Calculated properties

Compound & Symmetry & System & Method & Remark & Substitution energy [eV] \\
\hline
ordered SnSe0.25Te0.75 & No. 65 & As_Se defect, 1 in 4 & SevenNet-0 (machine-learned potential) & - & 0.84 \\
ZnO & No. 156 & Cd_Zn defect (site 4 of 5), 1 in 15 & SG4 & doubtful: it includes the strain energy of another functional's geometry & 1.06 \\
A15 V3Ge & No. 223 & Rh_Ge defect, 1 in 8 & r2SCAN+SOC & - & 0.10 \\
HfZrCN & No. 156 & Cl_N defect (site 1 of 3), 1 in 9 & DFT-r2SCAN & doubtful & 3.75 \\
beta-TaNO & - & Cu_Ta defect, 1 in 8 & PET-OMat-S+D3(BJ) (machine-learned potential) & - & 9.72 \\
SrScPO & Pmc21 & Cl substituting for O, 1 in 8 & r2SCAN+D3(BJ) & - & 3.51 \\
RuSn2 & I4/mcm & Au substituting for Ru, 1 in 8 & DFT-r2SCAN & - & -0.01 \\
Cu2O & Pn-3m & In substituting for Cu, 1 in 32 & DFT-PBEsol & - & 0.04 \\
LaY2Sc3O9 & No. 1 & Ca_Y defect (site 1 of 2), 1 in 4 & DFT-PBEsol & doubtful: it relaxed to a cell whose proportions differ from the given one's by over 8% & 3.54 \\
ordered Cd0.5Hg0.5Se & No. 1 & Au_Hg defect (site 1 of 2), 1 in 8 & PET-OMat-S+D3(BJ) (machine-learned potential) & - & 1.01 \\
Ta3Ru & No. 225 & Ag_Ru defect, 1 in 8 & PET-OMat-S (machine-learned potential) & - & 2.32 \\
In6P3As2Sb & No. 1 & Te_As defect, 1 in 6 & DFT-PBEsol & doubtful & 0.36 \\
CuBiSe2 & Pnma & Te substituting for Se (4-fold site), 1 in 16 & DFT-HSE06 & doubtful: it includes the strain energy of another functional's geometry & 0.34 \\
InS & No. 58 & Ni_S defect, 1 in 16 & PET-OMat-S (machine-learned potential) & - & 2.28 \\
Ba2SrSn2Sb4 & No. 12 & Si_Sb defect (7-fold site), 1 in 16 & DFT-PBEsol & - & 0.67 \\
Be2HgZn3Te6 & Cm & Bi substituting for Te (site 6 of 6), 1 in 18 & PET-MAD-S 1.6+D3(BJ) (machine-learned potential) & - & 2.10 \\